Calculated properties

| crystal | space group | case | theory | remark | surface energy [J/m²] |
|---|---|---|---|---|---|
| HgCd2Br4Cl2 | R-3m | (01-15) surface | r2SCAN+rVV10 | - | 0.27 |
| cubic LiPbF₃ (211) | Pm3̄m, no. 221 | - | r2SCAN | - | 0.50 |
| cubic Laves phase SrAl₂ (311) | - | - | PBE | - | 0.78 |
| KAcPb2 | Fm-3m | (331) surface | r2SCAN+rVV10 | - | 0.48 |
| tetragonal yttrium monohydride (YH) | P4₂/mmc, no. 131 | (112) surface | r2SCAN+rVV10 | - | 1.32 |
| trigonal Er₃Pt₂ (101̄0) | P3̄m1, no. 164 | - | r2SCAN | - | 1.21 |
| cubic PaHfTc₂ (110) | Fm3̄m, no. 225 | - | r2SCAN+rVV10 | - | 2.10 |
| monoclinic Ni₃Sb₂Se₂ (001) | C2/m, no. 12 | non-spin-polarized | r2SCAN | - | 0.54 |
| cubic ThAuPb (331) | F4̄3m, no. 216 | - | r2SCAN | - | 0.88 |
| MnGa4 | Im-3m | (110) surface, no spin | r2SCAN | - | 1.22 |
| CsTl2F3 | P21/m | (100) surface | r2SCAN+rVV10 | - | 0.16 |
| tetragonal Ti₄Sb₂H (001) | I4/mmm, no. 139 | - | r2SCAN+rVV10 | - | 1.09 |
| orthorhombic Cs₃LuAs₂ (100) | Pccm, no. 49 | - | r2SCAN+rVV10 | - | 0.22 |
| HfBe | Pm-3m | (110) surface | r2SCAN+rVV10 | - | 2.65 |
| CsCl-type IrAl (210) | - | - | PBE | - | 2.14 |
| cubic actinium phosphide (AcP) | Fm3̄m, no. 225 | (100) surface | r2SCAN+rVV10 | - | 0.76 |
| hexagonal ThCu₂ (101̄2) | P6/mmm, no. 191 | - | PBE | - | 1.33 |
| hexagonal LaPd₂ (101̄1) | P6/mmm, no. 191 | - | PBE | - | 0.79 |
| hexagonal DyBeSi (0001) | P6₃/mmc, no. 194 | - | r2SCAN | - | 1.93 |
| hcp ruthenium (101̄0) | - | - | PBE | - | 2.96 |
| trigonal CdIBr (101̄1) | P3̄m1, no. 164 | - | r2SCAN+rVV10 | - | 0.24 |
| orthorhombic Ba₂Rh₅B₄ (113) | Fddd, no. 70 | - | r2SCAN | - | 1.23 |
| tetragonal Ni₂Be (101) | I4/mmm, no. 139 | non-spin-polarized | PBE | - | 2.44 |
| cubic LiMgAuSn (111) | F4̄3m, no. 216 | - | r2SCAN | - | 0.57 |
| hexagonal Ba₃(BO₃)P (112̄0) | P6₃/mmc, no. 194 | - | r2SCAN+rVV10 | - | 0.78 |
| NbRh4 | I4/m | (101) surface | PBE | - | 2.42 |
| cubic Zn₄P₆N₁₂S (100) | I4̄3m, no. 217 | - | r2SCAN | - | 2.15 |
| Al3IrO6 | R3 | (10-17) surface | r2SCAN | may be polar | 2.16 |
| trigonal TlLaTeSe (011̄3) | P3m1, no. 156 | - | r2SCAN+rVV10 | - | 0.42 |
| cubic Zr₂ReNi (110) | Fm3̄m, no. 225 | - | r2SCAN+rVV10 | - | 2.33 |
| cubic CoBe₃ (110) | Pm3̄m, no. 221 | non-spin-polarized | PBE | - | 2.29 |
| LaNiIn | P-62m | (20-21) surface, no spin | r2SCAN | - | 1.01 |